First-principles data

Crystal & Space group & Theory & Result \\
\hline
Fe$_2$RuBr$_8$ & C2/m & r2SCAN+U+rVV10 shifted to the HSE06 gap & refractive index at 589 nm 2.04 \\
Eu2Nb2O7 & C2/m & r2SCAN shifted to the HSE06 gap & refractive index at 589 nm 0.80; direct absorption at 589 nm 4.7 per μm \\
Y$_5$Os$_2$O$_{12}$ & C2/m & r2SCAN shifted to the HSE06 gap & refractive index at 589 nm 1.53; direct absorption at 589 nm 21 per μm \\
C$_{34}$H$_{38}$N$_4$O$_2$ & P$\bar{1}$ & r2SCAN+rVV10 shifted to the HSE06 gap & refractive index at 589 nm 1.17 \\
NiC8H12S4 & P-1 & r2SCAN+rVV10 shifted to the HSE06 gap & refractive index at 589 nm 1.47 \\
C$_{11}$H$_8$N$_4$ & P2$_1$/m & r2SCAN+rVV10 shifted to the HSE06 gap & refractive index at 589 nm 2.74; birefringence at 589 nm 3.101 \\
Li$_4$V$_2$OF$_7$ & Cm & r2SCAN+U shifted to the HSE06 gap & refractive index at 589 nm 1.15 \\
C$_{18}$H$_8$B$_2$N$_4$O$_4$ & P$\bar{1}$ & r2SCAN+rVV10 shifted to the HSE06 gap & refractive index at 589 nm 1.64 \\
SrFe(CO$_3$)$_2$ & P$\bar{1}$ & r2SCAN+U shifted to the HSE06 gap & refractive index at 589 nm (nearly perpendicular to the ab plane) 1.59; refractive index at 589 nm (at 4° from a) 1.78; refractive index at 589 nm (at 25° from b) 1.80 \\
K$_2$AtBr$_5$ & P$\bar{1}$ & r2SCAN shifted to the HSE06 gap+SOC & refractive index at 589 nm 2.96 \\